First-principles data

Formula	Symmetry	Functional	Shear elastic modulus [GPa]	Elastic modulus [GPa]	Poisson's ratio ν	Crystal density [g/cm3]	Bulk modulus under hydrostatic loading [GPa]	Universal anisotropy index A^U
Zr2CoIrSb2	Pm	r2SCAN	79.3	203	0.28	9.40	152	0.03
TiNi3-type ThPd3	-	r2SCAN	53.0	142	0.34	12.4	149	0.10
Au2BiSb	Pmmn	r2SCAN+rVV10	21.1	58.9	0.40	12.4	95.7	0.89
Cu2Al2Se3S	C2	r2SCAN	33.1	86.6	0.31	4.50	75.6	0.77
Zr4BiAs2P	P-6m2	r2SCAN	67.0	169	0.26	7.33	118	0.74
Sr2HfRuO6	Fm-3m	r2SCAN	88.9	230	0.29	7.05	183	0.54
Ca2Au3Zn4In	P-4m2	r2SCAN	15.0	42.3	0.41	8.54	73.8	2.2
PdRh2Te4	C2/m	r2SCAN	30.7	81.6	0.33	8.49	77.3	0.25